crystal, symmetry, case, theory, remark, result
PbGeSe2, Cm, -, rVV10, -, volume 28.8 Å³/atom
Na₂MnGeO₄, Pc, "Fe_Mn, 1-in-4 replacement", DFT (r2SCAN), -, net spin moment of the cell 19.07 μB; largest spin moment on one atom 4.177 μB
ordered In₀.₅Ga₀.₅SbSeTe₂, Pm, -, DFT (LDA), doubtful: it includes the strain energy of another functional's geometry, formation energy -0.19 eV/atom
(0001)-oriented CrRu₃ surface, P6₃/mmc, 4.2 Å thick layer, DFT-PBEsol, -, work function 5.00 eV